At the DD-RSH-CAM level, a Ti interstitial defect in C-type dysprosium oxide (remark: a lower state may be missing; less sure for a partly filled d or f shell; the host's gap may be too wide; this method missed its lab check) shows a (1+/0) donor level above the valence band of 5.80 eV, a (1+/0) donor level below the conduction band of 0.92 eV, a (0/2−) transition level above the valence band of 6.40 eV and a (0/2−) transition level below the conduction band of 0.33 eV. At the ωB97M-V/SMD//B3LYP-D4 level, the second transition state in the aqueous cleavage of the Si-O bond of Si(CH2CH2CF3)(CH3)2-OSiH3 (a cluster model of a silylated oxide or low-k film) by OH⁻ (3 further explicit waters, etchant at 1 mol/L, associative path; at this point: Si-O breaks) shows a Si-O WBO (bond to leaving group) of 0.20, a q_IAO(central Si) of 1.52 e and an IAO atomic charge on the departing O atom of -1.06 e. According to r2SCAN+rVV10, a single Ti-for-W substitution in a freestanding 2H-WS2 monolayer strained in plane to εxx = εyy = −2% (remark: such values missed their lab check) has a (0/1−) acceptor level above the valence band of 0.71 eV, a (0/1−) acceptor level below the conduction band of 1.40 eV, a (0/-1) charge transition level relative to the vacuum level of -5.16 eV, a (1−/2−) double acceptor level above the valence band of 1.69 eV, a (1−/2−) double acceptor level below the conduction band of 0.42 eV and a (-1/-2) charge transition level relative to the vacuum level of -4.18 eV. At the r2SCAN ΔSCF on r2SCAN+rVV10 geometries level, a surface Pd atom (bonded to 9 Pd, and to F of the adsorbate; level with the adsorbate-free surface's top heavy atom; one of 6 alike) beside reacted XeF2 (split into Xe (on Pd) and 2 × F (on Pd)) on clean Pd(111) (coverage 0.95 per nm²) (remark: its lab check passed, but had no case like this; other products may be lower) shows a Pd 3d5/2 binding energy (referenced to the Fermi level, calibrated to one measured line) of 334.81 eV, a Pd 3d5/2 binding energy shift relative to the substrate peak of -0.28 eV, a Pd 3d5/2 core-level shift excluding final-state screening, relative to the same line of the substrate of -0.25 eV and a Pd 3d5/2 final-state shift vs. the substrate line of -0.03 eV. According to HSE06 on r2SCAN geometries, an O atom (bonded to 2 In and 1 Ga; 2.76 Å from the defect) at interstitial H (charge +1; as a hydroxyl; nearest metals Ga at 2.2 Å, Ga at 2.5 Å, In at 2.7 Å, In at 2.8 Å and Ga at 2.8 Å) in amorphous In-Ga oxide (In:Ga = 2:1) (remark: such values missed their lab check; a learned potential made the glass) has a nuclear quadrupole coupling constant C_Q of ¹⁷O of 4.71 MHz. According to PBEsol on rescaled r2SCAN geometries, the bound He–vacancy pair, with the vacancy on the V site, in vanadium disilicide in P6222 (He next to 10 Si and 4 V, including the vacancy's formation, He taken from He gas, removed V referred to the pure element) (remark: not checked against measurements) has a dissolution energy neglecting zero-point vibrations of 4.50 eV and a solution energy including r2SCAN zero-point energy of 4.62 eV. According to RPBE//rev-vdW-DF2, the reaction NiCp(NO)* → Ni(Cp)* + NO* on Ni/Si-terminated NiSi(111) precovered with 5.2 CH3 per nm² (1.16 nm² cell) (remark: the layer rearranges into a higher form than its reference, and a lower one may exist) has a TS energy vs. gas-phase reactant of 1.73 eV and a coverage-induced shift of the transition-state energy from its clean-surface value, both relative to the gas phase of 2.75 eV. At the r²SCAN level, vanadium nitride in Fm-3m (in tension along [111], other stresses relaxed) (remark: in r2SCAN the structure is unstable, or nearly so, even before it's strained) shows a d(V–N) of the most stretched bond at tensile strain ε = 0% of 2.050 angstrom, a d(V–N) of the most stretched bond at tensile strain ε = 1% of 2.052 angstrom, a d(V–N) of the most stretched bond at tensile strain ε = 2.5% of 2.057 angstrom, a d(V–N) of the most stretched bond at tensile strain ε = 5% of 2.064 angstrom, a d(V–N) of the most stretched bond at tensile strain ε = 7.5% of 2.071 angstrom and a d(V–N) of the most stretched bond at tensile strain ε = 10% of 2.079 angstrom. According to r2SCAN with semicore states, a Ga atom (bonded to 4 O at 1.82 to 1.90 Å) (the highest in coupling of 3 such) in amorphous In-Ga oxide (In:Ga = 1:5) (defect-free, quenched sample 8) (remark: such values missed their lab check; a learned potential made the glass) has a ⁷¹Ga quadrupole coupling C_Q (eQV_zz/h) of 23.3 MHz. At the r²SCAN level, an oxygen divacancy in monoclinic hafnium oxide in P21/c (on the O site with 4 Hf neighbours at a mean 2.20 Å and the O site with 4 Hf neighbours at a mean 2.20 Å, net spin 0 μB at charge 0 and 1 μB at charge -1, in a metastable form at charge 0) (remark: such values missed their lab check) shows a reorganization energy in charge state 0, from the optimized geometry of charge state -1 of 0.68 eV, a Huang–Rhys factor in charge state 0, starting from the geometry of charge state -1 of 20, an effective mode energy in charge state 0, one-dimensional 0/-1 configuration coordinate of 24 meV, a reorganization energy in charge state -1, from the optimized geometry of charge state 0 of 0.64 eV, a Huang–Rhys factor in charge state -1, starting from the geometry of charge state 0 of 18 and an effective mode energy in charge state -1, one-dimensional 0/-1 configuration coordinate of 24 meV. According to HSE06-D3(BJ)//r2SCAN+rVV10 with a ωB97M-V cluster correction, the etch step (*O)2SiF(OH) + HF(g) + NH3(g) → (*O)2SiF2 + H2O(g) + NH3(g) (HF replacing OH, with NH3 as the proton's relay) on (0001) face of alpha-quartz SiO2 bearing 9.7 geminal silanols per square nanometer (1.44 nm² cell) (remark: not checked against measurements; a proton is already shared or passed in the adsorbed state) has a co-adsorption energy of the two reactant molecules (negative if bound) of -1.26 eV. According to rev-vdW-DF2, Cu(hfac)(cod) adsorbed on Al-terminated θ-CuAl2(001) precovered with 13.7 H per nm² (1.83 nm² cell, cod: 1,5-cyclooctadiene, hfac: hexafluoroacetylacetonate) (remark: the surface itself rearranges; the layer rearranges into a higher form than its reference, and a lower one may exist; an adsorbed state may be short-lived; it may split as it lands; may include a further rebuilding of the surface) has a shortest Cu–Al bond length between adsorbate and surface of 3.00 angstrom, a shortest O–Al bond length between adsorbate and surface of 1.76 angstrom, a shortest C–Al bond length between adsorbate and surface of 2.13 angstrom, a r_max(Cu–C), adsorbate-internal bonds of 2.28 angstrom, a maximum C-C bond length within the adsorbate of 1.55 angstrom and a Cu–O bond length in the adsorbate of 2.07 angstrom.